Calculated properties

| compound | space group | system | theory | calculated bandgap energy [eV] |
|---|---|---|---|---|
| KY2AgO4 | C2/m | -2.4% biaxial strain in the (010) plane | DFT (PBE) | 2.2 |